Computed values

[PET-MAD-S 1.6 (machine-learned potential)] Hg2MgPd5 [I4/mmm]: bulk modulus B0 = 121 GPa